crystal	system	theory	remark	Al–C distance in the transition state, breaking bond [Å]	absolute value of the transition-state imaginary frequency, frozen slab [cm⁻¹]	total net Bader charge of the adsorbed species in the TS geometry [e]	ZPE correction to Ea,fwd [eV]
Al(CH3)2Cl* dissociation to Al(CH3)Cl* and CH3* on the Al-terminated RuAl(100) surface at a precoverage of 22.3 Ru nm⁻²	1.07 nm² cell	rev-vdW-DF2	the layer has a lower arrangement that the search missed; the surface itself rearranges; the layer rearranges into a lower form than its reference; the layer is metastable; the saddle is mainly another motion than the bond's breaking; further bonds break past the saddle	2.37	100	0.30	-0.02